Compound, Symmetry, System, Method, Remark, Isotropic ⁹³Nb hyperfine coupling a [MHz]
monoclinic ZrO2, P21/c, "complex formed by a Nb dopant on a Zr site and a Hf dopant on a Zr site, charge -1, spin 1, about C1 symmetry, nucleus: Nb with 7 O at 2.11 to 2.28 Å, part of the defect and with the most spin", r2SCAN on HSE06 geometries, "transition-metal guests' couplings missed their lab check; much of the isotropic part may be the PAW potential's error; the PAW potential put a test molecule's isotropic part far off; the orbital term is left out, and may be large; in a test radical the isotropic part was over 25% off the all-electron value", -241
cubic diamond (C), -, "substitutional Nb impurity, charge 0, spin 1/2, about D2d symmetry, nucleus: Nb with 12 C at 1.89 to 2.59 Å, part of the defect and with the most spin", HSE06, "transition-metal guests' couplings missed their lab check; much of the isotropic part may be the PAW potential's error; the PAW potential put a test molecule's isotropic part far off; the orbital term is left out, and may be large", -102
m-HfO2, -, "complex formed by a Nb dopant on a Hf site and a C dopant on an O site, charge -2, spin 1/2, on the O site with 4 Hf at a mean 2.20 Å, about C1 symmetry, nucleus: Nb with 1 C at 1.99 Å and 6 O at 2.10 to 2.36 Å, part of the defect and with the most spin", HSE06, "transition-metal guests' couplings missed their lab check; much of the isotropic part may be the PAW potential's error; the PAW potential put a test molecule's isotropic part far off; the orbital term is left out, and may be large", -310